Calculated properties

We ran r2SCAN+rVV10 on tetragonal OsRu2V5 (104) (I4/mmm, No. 139) and found that its specific surface energy is 3.57 J/m^2. When tetragonal Mo5Ta6Ti (P4/mmm, No. 123) is calculated with r2SCAN+rVV10, the K0 is 225 GPa. When rhombohedral GaFe (R-3m, No. 166) is calculated with r2SCAN+DMFT at 600 K with a fixed double counting, the relative change in ρ at one-tenth of the assumed scattering rate is 0.00 %, the DMFT-calculated S²/ρ in the PM phase at 600 K is 0.2 μW/(cm K²) and the electronic thermal conductivity at 600 K from DMFT is 7.53 W m-1 K-1. When orthorhombic Sc3Se2S (Immm, No. 71) is calculated with r2SCAN meta-GGA, the mean atomic volume is 19.5 Å³ per atom. When monoclinic CuPbAsO4 (P2/c, No. 13) is calculated with r2SCAN+U+rVV10, the calculated density is 6.10 g cm⁻³ and the energy above the lowest-energy combination of other phases is 17 meV atom⁻¹. When AlMoB MAB phase (010) is calculated with r2SCAN meta-GGA, the specific surface energy is 1.96 J/m^2. We ran r2SCAN+rVV10 on Al2SbAs (I-42d) and found that its magnetic moment is 0.00 Bohr magnetons per atom. When the (001) surface of SrVSe3 (P21) is calculated with r2SCAN meta-GGA (remark: perhaps lowered by a distortion), the specific surface energy is 0.31 J/m^2. When hexagonal Fe4Mn2BaO11 (P6_3/mmc, No. 194) is calculated with r2SCAN+U, the magnetic moment is 0.22 Bohr magnetons per atom. We ran r2SCAN meta-GGA on orthorhombic C2N2 (010) (Pbca, No. 61) and found that its specific surface energy is 0.05 J/m^2. We ran r2SCAN meta-GGA on hexagonal Fe3ScSi2 (11-22) (P6/mmm, No. 191) and found that its WF is 4.14 eV. We ran r2SCAN meta-GGA on trigonal SrSi2 (P-3m1, No. 164) and found that its spin polarization of the current (negative for minority spin) is 0.00 %, its minimum directional plasma frequency is 2.46 eV, its ħω_p (largest principal component) is 3.22 eV, its resistivity–MFP product is 38.8 10⁻¹⁶ Ω m², its ρ × λ (best axis) is 33.7 10⁻¹⁶ Ω m² and its resistivity × electron MFP, worst axis is 55.9 10⁻¹⁶ Ω m². We ran r2SCAN meta-GGA on orthorhombic AlYC (Cmcm, No. 63) and found that its hyperbolic bandwidth is 0.00 eV, its chroma C* is 1, its lightness L* is 70, its CIELAB a* is 0.00, its yellowness (b*) is 0.0 and its minimum principal-axis plasma energy ħω_p,min is 2.23 eV. When rhombohedral BaCN2 is calculated with G0W0 from r2SCAN (with r2SCAN's spin-orbit coupling added), the calculated lowest direct energy gap at the G0W0 level including spin–orbit interaction is 4.15 eV and the calculated minimum direct gap minus fundamental gap from G0W0 with spin-orbit coupling is 0.00 eV. When ErBiO3 (Pnma) (temperature: 300) is calculated with r2SCAN meta-GGA, the maximum directional lattice thermal conductivity at 300 K from the Boltzmann transport equation with r2SCAN is 5.16 W m-1 K-1, the isotopically pure average lattice thermal conductivity at 300 K (r2SCAN, BTE) is 4.87 W m-1 K-1, the r2SCAN BTE 4ph share of heat-carrying phonon scattering at T = 300 K is 8.5 %, the thermal-conductivity-weighted median phonon mean free path at 300 K from r2SCAN BTE calculations is 23.7 nm, the r2SCAN-BTE κl ∥ a at 300 K is 4.81 W m-1 K-1 and the κL along b at 300 K (r2SCAN, phonon BTE) is 4.57 W m-1 K-1. We ran r2SCAN's bands fitted to HSE06's (with spin-orbit coupling) on monoclinic HgAg2GeS4 (Pc, No. 7) and found that its energy gap Eg of the band structure used, at the HSE06+SOC level is 1.54 eV. When orthorhombic CdCu2SiSeS3 (Pmn2_1, No. 31) is calculated with HSE06 hybrid DFT, the calculated VBM–CBM gap is 2.08 eV. We ran r2SCAN+U on hexagonal CoKO2 (P6_3/mmc, No. 194) and found that its shear modulus is 91 GPa and its modulus of elasticity is 227 GPa. When monoclinic Zn2Li3SbO6 (C2/m, No. 12) is calculated with r2SCAN meta-GGA, the magnetic moment is 0.00 Bohr magnetons per atom. We ran r2SCAN meta-GGA on D022 Al3Nb and found that its rms Fermi velocity is 3.33 10⁵ m/s, its a-axis plasma energy ħω_p is 1.54 eV, its Drude plasma frequency for E ∥ b is 1.54 eV and its intraband plasma frequency for c-axis polarisation is 1.76 eV. When tetragonal ordered Cd0.8Zn0.2O (I-4, No. 82) is calculated with TASK, the calculated energy difference ΔEg between the smallest direct and fundamental band gaps in TASK is 0.00 eV. When orthorhombic Ni3ScB2 (Imma, No. 74) is calculated with r2SCAN with the coupling to phonons, the electronic heat capacity coefficient γel (r2SCAN functional) is 10.44 mJ/(mol K²). We ran r2SCAN meta-GGA on stannite-type FeCu2GeSe4 and found that its calculated VBM–CBM gap is 0.54 eV. We ran HSE06, intrinsic part, bands filled at 300 K on rhombohedral ZrHf2N2 (R-3m, No. 166) and found that its intrinsic spin Hall conductivity calculated with HSE06 is -499 ħ/e S/cm and its HSE06 intrinsic SHC for a spin current polarized along its flow direction is 133 ħ/e S/cm.